With rev-vdW-DF2, we obtain for single Pb atom on S-deficient freestanding monolayer 1H-TaS2, one S atom removed from the top surface (as adsorbed, bottom-side approach) a Bader charge of Pb of 0.93 e, a Hirshfeld moment of Pb of 0.00 μB, a net spin moment of 0 μB, a shortest Pb-S distance of 2.69 Å and a shortest Pb-Ta distance of 3.27 Å.

Calculations on Br(C) in 3C-silicon carbide (dopant-favourable growth limit, (Δμ_Br, Δμ_C) = (-1.15, -0.59) eV with respect to the elements) with r²SCAN with HSE06 band edges + a hydrogenic model with r²SCAN's band mass (remark: not converged with the cell's size; not checked against measurements) yield a formation energy with Fermi level at valence band top (charge 0) of 7.51 eV.

Calculations on the reaction NH* → H* + N* on Si-terminated TaSi2(10-12) with harmonic transition-state theory on r²SCAN+rVV10//rev-vdW-DF2 (remark: the same calculation in rev-vdW-DF2 missed its lab check on barriers; the surface itself rearranges) yield a log10 of the forward rate constant in s⁻¹ (200 °C) of -1.9, a log10 of the forward rate constant in s⁻¹ (300 °C) of 0.7, a log10 of the forward rate constant in s⁻¹ (400 °C) of 2.6 and a log10 of the backward rate constant in s⁻¹ (300 °C, per site at unit coverages) of 1.7.

Calculations on the gas-phase ion-pair formation e⁻ + YCl3(OMe2) → YCl3⁻ + Me2O⁺ + e⁻ with B2GP-PLYP-D3(BJ)//ωB97X-D3(BJ) (remark: not checked against measurements) yield a thermochemical threshold energy at 0 K of 9.82 eV.

With scalar-relativistic LDA, we obtain for an isolated pair of neutral O and Os atoms (lowest electronic state found, classical scattering by the repulsive part of the potential, by centre-of-mass energy) (remark: not checked against measurements) a momentum-transfer cross section (at 100 eV) of 2.66 Å², a momentum-transfer cross section (at 300 eV) of 1.72 Å², a momentum-transfer cross section (at 1000 eV) of 0.929 Å² and a momentum-transfer cross section (at 3000 eV) of 0.454 Å².

With r²SCAN, we obtain for P-for-Al substitution at the (101)[010] symmetric tilt grain boundary in the θ phase CuAl2 (replacing Al at the most open boundary site, coverage of one solute atom per 0.92 nm²) (remark: not checked against measurements; a lower structure of the clean boundary exists) a segregation energy from a substitutional site in bulk CuAl2 (negative if bound) of 0.06 eV.

Calculations on the reaction OH(surface) + HCl(g) → Cl(surface) + H2O(g) on chlorine-modified amorphous HfO2 in which 5.0 out of 6.7 OH per nm² have been substituted by Cl (1.20 nm² surface cell) with HSE06//r²SCAN+rVV10 (remark: not checked against measurements; a rebuilt layer, which a real surface needn't reach; one patch of a glass that a learned potential made) yield a mean reaction energy (from zero up to this coverage) of -0.25 eV and a mean reaction energy (from 3.3 per nm² up to this coverage) of 0.03 eV.

With B2GP-PLYP-D3(BJ)//ωB97X-D3(BJ), we obtain for the gas-phase dissociation AlMe2(NEt2) → AlMe(NEt2) + CH3 (remark: not checked against measurements) a bond dissociation energy at 0 K of 3.50 eV.

With HSE06, we obtain for Ag(La) in hexagonal lanthanum oxide (P-3m1) a distance from the Ag atom to its nearest neighbour, O (charge +2) of 1.98 Å, a displacement of the Ag atom from the lattice site (charge +2) of 1.02 Å, a distance from the Ag atom to its nearest neighbour, O (charge 0) of 1.97 Å, a displacement of the Ag atom from the lattice site (charge 0) of 1.03 Å, a distance from the Ag atom to its nearest neighbour, O (charge -2) of 2.33 Å and a displacement of the Ag atom from the lattice site (charge -2) of 0.31 Å.

With PBEsol on HSE06 geometries, we obtain for B(Ga) in wurtzite gallium nitride (q = +1, S = 1/2, approximately C_3v symmetry) a net spin on all the B atoms of 0.00 electrons, a net spin on all the Ga atoms of 0.00 electrons and a net spin on all the N atoms of 1.00 electrons.

Calculations on interstitial O paired with Mo substituting for Al in aluminum (Fm-3m) (pair at 2.19 Å in a cell of 108 lattice sites, no bridging host atoms, 3 Al in the first shell of O) with r²SCAN (remark: not checked against measurements) yield a binding energy (positive if they attract) of -0.706 eV.

Calculations on the reaction ZrCl4* + H* → ZrCl3* + HCl* on Si-terminated ZrSi2(021) (axes c < a < b) with harmonic transition-state theory on RPBE//rev-vdW-DF2 (remark: the saddle is mainly another motion than the bond's breaking) yield a log10 of the forward rate constant in s⁻¹ (200 °C, per site at unit coverages) of 0.7, a log10 of the forward rate constant in s⁻¹ (300 °C, per site at unit coverages) of 3.0, a log10 of the forward rate constant in s⁻¹ (400 °C, per site at unit coverages) of 4.7 and a log10 of the backward rate constant in s⁻¹ (300 °C, per site at unit coverages) of 11.3.

With harmonic transition-state theory on r²SCAN+rVV10//rev-vdW-DF2, we obtain for BCl3* → BCl2* + Cl* on Mo(321) precovered with 23.4 B/nm² (surface cell area 1.11 nm²) (remark: the same calculation in rev-vdW-DF2 missed its lab check on clean surfaces' barriers; the layer has a lower arrangement that the search missed; the saddle has no imaginary mode on a rigid slab; the surface itself rearranges; counts from the reactant's rearranged layer) a log10 of the reaction probability per collision from the gas (300 °C) of 0.0.

With HSE06, we obtain for Hf2CuSb3 (P-4m2) (r2SCAN-relaxed structure) a product ρλ of resistivity and mean free path (constant mean free path, along a) of 16.1 ×10⁻¹⁶ Ω m², a product ρλ of resistivity and mean free path (constant mean free path, along c) of 60.8 ×10⁻¹⁶ Ω m² and a product ρλ of resistivity and mean free path (constant mean free path, from the conductivity's mean over directions) of 21.3 ×10⁻¹⁶ Ω m².

Calculations on the gas-phase dissociation Co(NMe2)2⁺ → Co(NMe2) + NMe2⁺ with ωB97M-V//ωB97X-D3(BJ) (remark: not checked against measurements; a ground state's spin is unsure; spin-contaminated; the ion is taken intact, though it has a lower isomer) yield a dissociation energy at 0 K of 4.83 eV.

Calculations on the etch step (*Si)2(*SiH)SiF + HF(g) + NH3(g) → (*Si)(*SiH)SiF2 + *SiH + NH3(g) (HF breaking the Si-Si back bond, with NH3 as the proton's relay) on Si(100)-(2×1), with one H on each dimer atom (1.18 nm² cell) with RPBE//r²SCAN+rVV10 (remark: not checked against measurements) yield a co-adsorption energy of both molecules before reaction (negative if bound) of -0.14 eV, a reaction energy (from the separated reactants to the separated products) of -0.33 eV, a reaction energy (from the separated reactants to the adsorbed products, before desorption) of -0.13 eV and a desorption energy of the gaseous product of -0.20 eV.

Calculations on the gas-phase ion-pair formation e⁻ + WO2(NMe2) → WO2⁻ + NMe2⁺ + e⁻ with ωB97M-V//ωB97X-D3(BJ) (remark: not checked against measurements; a ground state's spin is unsure; the ion is taken intact, though it has a lower isomer) yield a thermochemical threshold energy at 0 K of 10.95 eV.

With HSE06 on r²SCAN geometries, we obtain for a Ga atom (bonded to 4 O; 2.73 Å from the defect) at interstitial H (charge -1; as a hydroxyl; nearest metals Zn at 2.4 Å, Zn at 2.4 Å, In at 2.7 Å, In at 2.7 Å and Ga at 2.7 Å) in amorphous In-Ga-Zn oxide (In:Ga:Zn = 5:1:3) (remark: such values missed their lab check; a learned potential made the glass; it may ionize in a larger cell; metals trap two of the electrons, and in HSE06 such forms are almost never as stable as charge +1; the sign means little, as η is near 1) a quadrupole coupling C_Q of ⁷¹Ga of 14.7 MHz.

With PBE0-D3(BJ)//ωB97X-D3(BJ), we obtain for the gas-phase ion-pair formation e⁻ + ZrCpF → ZrCp⁺ + F⁻ + e⁻ (remark: not checked against measurements) a thermochemical threshold energy at 0 K of 8.96 eV.

With HSE06 at r²SCAN's lattice, we obtain for the (N(O)–P(Si)) defect complex in hafnium silicate (I41/amd) (charge -2, Cs symmetry, local vibrational mode: the highest of 3, mainly a stretch of P-N) (remark: its lab check passed, but had no case like this; may lie within the host's longitudinal optical band) a harmonic wavenumber of 1178 cm-1.

Calculations on the reaction Ga (adatom) + In (top layer) → Ga (top layer) + In (adatom) (an adatom's exchange into the top layer) on clean InAs(110) surface (1.57 nm² surface cell) with transition-state theory on HSE06-D3(BJ)//r²SCAN+rVV10 (remark: not checked against measurements) yield a log10 of the rate constant of crossing the barrier in s⁻¹ (400 °C) of 5.1, a log10 of the rate constant of crossing the barrier in s⁻¹ (550 °C) of 6.4 and a log10 of the rate constant of crossing the barrier in s⁻¹ (700 °C) of 7.3.

Calculations on Pca21-phase Hf0.5Zr0.5O2 with magnesium on 3.12% of its cation sites, 1.56% of its O sites vacant to compensate and a further 3.12% vacant without compensation (stress-free, Zr16Hf15MgO61 SQS supercell, one configuration) with r²SCAN+rVV10 yield a mean Born effective charge of Mg of 2.32 e, a mean Born effective charge of Hf of 5.17 e, a mean Born effective charge of Zr of 5.15 e and a mean Born effective charge of O of -2.66 e.

With LAK, we obtain for Li4Ba3Sb4 (Immm) (r²SCAN geometry, a < b < c setting) (remark: without dispersion, so weakly bound layers or chains may lie too far apart; its Fermi surface is small, so slight doping could change this greatly; it has a gap, or nearly one, in some functional, so may be no metal) a ballistic conductance per area (across the (001) plane) of 0.00143 ×10¹⁵ S/m², a ballistic conductance per area (across the (100) plane) of 0.00643 ×10¹⁵ S/m², a ballistic conductance per area (across the (010) plane) of 0.0103 ×10¹⁵ S/m², a ballistic conductance per area (across the (110) plane) of 0.00789 ×10¹⁵ S/m², a ballistic conductance per area (across the (101) plane) of 0.00618 ×10¹⁵ S/m² and a ballistic conductance per area (across the (011) plane) of 0.00933 ×10¹⁵ S/m².

Calculations on aqueous [Ge(C2O4)(OH)4]²⁻ (octahedral, singlet, ligand bound by 2 carboxyl O; ligand, in any protonation state: oxalate) with B3LYP-D4/C-PCM with no outer waters yield a O-H bond length of the most positive H of 0.968 Å, a zero-point energy of 209.9 kJ/mol and a coordination number of Ge of 6.